First-principles data

## Al$_{3}$InSi$_{2}$S$_{2}$ in C2
mBEEF results
electron band mass: 0.48 m_0

## Sn$_{3}$S$_{2}$Se$_{4}$ in P3m1
r²SCAN-L results
electron band mass: 0.40 m_0

## RbSnInBr$_{4}$Cl$_{2}$ in C2
optPBE-vdW results
electron band mass: 0.89 m_0

## Cu$_{2}$ZnCl$_{4}$ in I$\bar{4}$2m
GFN1-xTB (tight binding) results
electron band mass: 0.71 m_0

## SnPbSi$_{2}$S$_{6}$ in P312
HLE17 results
remark: doubtful
electron band mass: 0.89 m_0

## Ga$_{4}$BAs$_{5}$ in I$\bar{4}$
AM05 results
electron band mass: 0.07 m_0

## AgGaGeSe$_{4}$ in I$\bar{4}$
WC results
electron band mass: 0.12 m_0

## MoSeTe in Pm
rVV10 results
remark: doubtful
electron band mass: 0.73 m_0

## LaPtBiO$_{6}$ in P312
PBEsol results
electron band mass: 0.95 m_0

## PbP2O6 in C2/m
PBEsol results
remark: doubtful
electron band mass: 0.56 m_0

## CaAg$_{2}$S$_{2}$ in P$\bar{3}$m1
WC results
electron band mass: 0.14 m_0

## Lu$_{2}$NbPO$_{8}$ in P$\bar{4}$2m
r2SCAN results
electron band mass: 2.44 m_0

## Ca5Se4Te in I4/m
r2SCAN results
remark: doubtful
electron band mass: 0.39 m_0

## MgCd$_{3}$SeTe$_{2}$S in Pm
LDA results
remark: doubtful: the gap is so narrow that the bands may be inverted
electron band mass: 0.07 m_0

## LuSeCl in F$\bar{4}$3m
PBEsol+SOC results
electron band mass: 0.47 m_0

## K2CuBi in Cmcm
TASK results
electron band mass: 0.50 m_0

## Zn4Se2STe in I-42m
WC+SOC results
electron band mass: 0.09 m_0

## BeSnPAs in I212121
LDA results
electron band mass: 0.31 m_0

## Cd$_{2}$HgZnSe$_{2}$S$_{2}$ in Pmm2
optB88-vdW results
electron band mass: 0.04 m_0

## Ag$_{2}$HSeI in P2$_{1}$/m
r2SCAN results
electron band mass: 0.23 m_0

## PbSi$_{4}$C$_{5}$ in I$\bar{4}$
r2SCAN results
electron band mass: 0.34 m_0

## InB$_{4}$PSbAs$_{3}$ in P1
optB86b-vdW results
electron band mass: 0.33 m_0

## Ga5PAs4 in Imm2
r2SCAN results
electron band mass: 0.07 m_0

## Hg$_{2}$SnSiP$_{4}$ in I$\bar{4}$
HSE06 results
electron band mass: 0.08 m_0

## InB2N2P in I-4m2
r2SCAN results
remark: doubtful: the gap is so narrow that the bands may be inverted
electron band mass: 0.22 m_0

## manganese orthovanadate in P$\bar{1}$
r2SCAN results
electron band mass: 2.67 m_0

## CaZn$_{2}$As$_{2}$ in P$\bar{3}$m1, -3% biaxial strain parallel to (0001), zero out-of-plane strain
r2SCAN results
electron band mass: 0.30 m_0

## Cs$_{2}$GeF$_{2}$Cl$_{4}$ in I4/mmm
PBEsol results
electron band mass: 0.75 m_0

## Fr$_{4}$ClBr$_{3}$ in Pm$\bar{3}$m
PBEsol results
electron band mass: 0.33 m_0

## K$_{2}$NaRhI$_{4}$Br$_{2}$ in C2/m
PBEsol results
remark: doubtful
electron band mass: 0.81 m_0

## SrB$_{2}$C$_{2}$ in I4/mcm
PBEsol results
remark: doubtful: the gap is so narrow that the bands may be inverted
electron band mass: 0.79 m_0

## GeScSbSe in P3m1
HSE06+D3(BJ) results
electron band mass: 1.38 m_0